First-principles data

TaMoN2 [C2/m], under uniaxial strain of -2.4% in the [010] direction, other dimensions fixed by PET-MAD-S 1.6 (machine-learned potential) => strain energy 8.991 meV per atom, uniaxial tensile stress (negative in compression) -11.76 GPa
ScGaO3 [R3c], (0001) in-plane biaxial strain of -1% by PET-MAD-S 1.6+D3(BJ) (machine-learned potential) => strain energy 2.717 meV per atom, mean biaxial stress (tension positive) -4.177 GPa
low quartz (silicon(IV) oxide), +2% uniaxial strain parallel to [1-100] by CHGNet 0.3.0+D3(BJ) (machine-learned potential) => strain energy 1.009 meV per atom, uniaxial tensile stress (negative in compression) 1.252 GPa
CrNi3Tl2Se4 [P-4m2], +0.5% uniaxial strain parallel to [001] by SevenNet-0 (machine-learned potential) (remark: doubtful: it relaxed to a cell whose proportions differ from the given one's by over 8%) => strain energy 0.035 meV per atom, uniaxial tensile stress (negative in compression) 0.106 GPa
skutterudite iron triantimonide, -2.4% uniaxial strain parallel to [111] by MACE-MPA-0 (machine-learned potential) => strain energy 4.073 meV per atom, uniaxial tensile stress (negative in compression) -2.169 GPa
WMoSSe3 [P3m1], +1.6% uniaxial strain along [11-20] by MACE-MPA-0+D3(BJ) (machine-learned potential) => strain energy 3.033 meV per atom, uniaxial tensile stress (negative in compression) 3.007 GPa
CuSn4 [Ccce], +3% (010) biaxial strain, out-of-plane dimension fixed by MACE-MPA-0 (machine-learned potential) => strain energy 14.02 meV per atom, mean biaxial stress (tension positive) 2.747 GPa
TaW3N4 [Amm2], (001) in-plane biaxial strain of +1% by PET-OMAD-S (machine-learned potential) => strain energy 3.949 meV per atom, mean biaxial stress (tension positive) 6.213 GPa
In2Ga5P7 [R3m], (0001) in-plane biaxial strain of +0.75% by PET-OMat-S (machine-learned potential) => strain energy 1.167 meV per atom, mean biaxial stress (tension positive) 1.105 GPa
ordered PbTe0.75Se0.25 [Pm-3m], -2% uniaxial strain parallel to [110] by GFN1-xTB (tight binding) => strain energy 1.892 meV per atom, uniaxial tensile stress (negative in compression) -1.018 GPa
zinc-blende gallium monoarsenide [F-43m], +2% (001) biaxial strain, out-of-plane dimension fixed by bond-order (force field) => strain energy 9.378 meV per atom, mean biaxial stress (tension positive) 3.181 GPa
MgSnCSe [R3m], -2.4% uniaxial strain parallel to [11-20] by LDA => strain energy 2.629 meV per atom, uniaxial tensile stress (negative in compression) -1.732 GPa
ordered CsSnCl1.5Br1.5 [Pmm2], (001) in-plane biaxial strain of -1.2% by PET-OMAD-S (machine-learned potential) => strain energy 1.266 meV per atom, mean biaxial stress (tension positive) -0.469 GPa
NbCrSe2 [P-6m2], +2% (10-10) biaxial strain, out-of-plane dimension fixed by MACE-MPA-0 (machine-learned potential) (remark: not the ground state) => strain energy 12.30 meV per atom, mean biaxial stress (tension positive) 4.193 GPa
Hf2Ta3WC6 [Cm], +2% biaxial strain in the (001) plane by SevenNet-0 (machine-learned potential) => strain energy 10.82 meV per atom, mean biaxial stress (tension positive) 7.506 GPa
In2GaAlO6 [R3], +3% uniaxial strain along [0001], other dimensions held by PBE => strain energy 6.507 meV per atom, uniaxial tensile stress (negative in compression) 6.615 GPa
hexagonal-diamond germanium, [11-20]–[0001] shear strain: +1.2% by Tersoff (force field) => strain energy 0.545 meV per atom, shear stress 0.643 GPa
ZrNbMo2N4 [P2/m], -1.5% biaxial strain in the (001) plane by PET-OMat-S (machine-learned potential) => strain energy 8.160 meV per atom, mean biaxial stress (tension positive) -8.195 GPa
Sn3Se4S2, 2D sheet, εyy = +2%, other strain components zero, y in-plane and ⊥ shortest lattice vector by PET-OMat-S (machine-learned potential) => strain energy 3.021 meV per atom, uniaxial stress as force per unit width (positive for tension) 1.101 N/m
ordered LiGa0.5Al0.5Ge [R3m], [11-20]–[0001] shear strain: +1.8% by PBE => strain energy 0.786 meV per atom, shear stress 0.749 GPa
Ba2InNbO6 (barium indium niobate) [P4/mmm], +3% (001) biaxial strain, out-of-plane dimension fixed by PBEsol => strain energy 27.92 meV per atom, mean biaxial stress (tension positive) 9.652 GPa
C, sheet, -1.6% biaxial strain in its plane by PET-OMat-S (machine-learned potential) => strain energy 17.68 meV per atom, average in-plane stress (tensile positive) -6.965 N/m
ordered W0.5Mo0.5SeTe [P3m1], (0001) in-plane biaxial strain of +1.5% by PET-MAD-S 1.6+D3(BJ) (machine-learned potential) => strain energy 5.266 meV per atom, mean biaxial stress (tension positive) 2.417 GPa
ordered LuTa0.5Nb0.5O4 [P2], (010) in-plane biaxial strain of +1.2% by MACE-MPA-0 (machine-learned potential) => strain energy 3.178 meV per atom, mean biaxial stress (tension positive) 3.442 GPa
1T-stannic selenide, +0.5% uniaxial strain parallel to [11-20] by MACE-MPA-0+D3(BJ) (machine-learned potential) => strain energy 0.154 meV per atom, uniaxial tensile stress (negative in compression) 0.382 GPa
Sn4S7Se [Pm], +3% uniaxial strain along [100], other dimensions held by SevenNet-l3i5+D3(BJ) (machine-learned potential) => strain energy 6.642 meV per atom, uniaxial tensile stress (negative in compression) 2.904 GPa
Ba2SnTiO6 [P4/mmm], (110) in-plane biaxial strain of -0.5% by CHGNet 0.3.0 (machine-learned potential) => strain energy 0.617 meV per atom, mean biaxial stress (tension positive) -1.415 GPa
ordered Zr0.5Ti0.5SSe, 2D sheet, uniaxially strained by +2% along a shortest lattice vector, transverse dimensions unchanged by PBEsol => strain energy 2.258 meV per atom, uniaxial stress as force per unit width (positive for tension) 1.266 N/m
Pb4SnSe5 [I4/mmm], under uniaxial strain of +1.6% in the [001] direction, other dimensions fixed by PET-OMAD-S (machine-learned potential) => strain energy 2.577 meV per atom, uniaxial tensile stress (negative in compression) 1.790 GPa
Ge5SiN8 [Pm], -1% uniaxial strain along [010] by PBEsol => strain energy 1.514 meV per atom, uniaxial tensile stress (negative in compression) -3.985 GPa
A15 Nb3Ga [Pm-3n], +1.5% uniaxial strain parallel to [001] by PET-OMAD-S (machine-learned potential) => strain energy 1.989 meV per atom, uniaxial tensile stress (negative in compression) 2.452 GPa
ordered In0.5Al1.5O3 [R3], (0001) in-plane biaxial strain of +2% by PBEsol+D3(BJ) => strain energy 11.17 meV per atom, mean biaxial stress (tension positive) 9.284 GPa